{"formula": "Ti6Ni17Si7 (titanium nickel silicide)", "sg": "#107", "xc": "r²SCAN", "average volume per atom [Å3/atom]": 11.6}
{"formula": "La3BiMgO4 (lanthanum bismuth magnesium oxide)", "sg": "#107", "xc": "r²SCAN", "average volume per atom [Å3/atom]": 18.7}